First-principles data

Within HSE06-D3(BJ)//r²SCAN+rVV10 with a ωB97M-V cluster correction, the etch step (*O)SiF3 + CF4(g) → *OCF3 + SiF4(g) (CF4 breaking the last Si-O back bond; once the site has reacted with 1 HF) on α-quartz SiO2(0001) surface with 9.7 F atoms/nm² (1.44 nm² surface cell) (remark: not checked against measurements) is found to have an adsorption energy before reaction (negative if bound) of -0.13 eV, a reaction energy (from the separated reactants to the separated products) of 0.20 eV, a reaction energy (from the separated reactants to the adsorbed products, before desorption) of -0.01 eV and a desorption energy of the gaseous product of 0.21 eV.

Within rev-vdW-DF2//r²SCAN+rVV10, the reaction O-H* + Si2Cl6 → O-Si(SiCl3)Cl2* + HCl (first ligand exchange; SiCl3 = trichlorosilyl) on Ge(100)-(2×1) with OH-Ge-Ge-H dimers, all oriented the same way along the row (1.28 nm² surface cell) (remark: not checked against measurements) is found to have an adsorption energy before reaction (negative if bound) of -0.75 eV, a reaction energy (from the separated reactants to the separated products) of -0.60 eV, a reaction energy (from the separated reactants to the adsorbed products, before desorption) of -0.90 eV and a desorption energy of the gaseous product of 0.30 eV.

Within HSE06-D3(BJ)//r²SCAN+rVV10, the etch step (*Si)3Si(OCH3) + HF(g) → (*Si)2SiF(OCH3) + *SiH (HF breaking the Si-Si back bond) on H-terminated Si(111) (one H per surface Si atom) (1.15 nm² surface cell) (remark: not checked against measurements) is found to have an adsorption energy before reaction (negative if bound) of -0.42 eV and a reaction energy (from the separated reactants to the product) of -0.35 eV.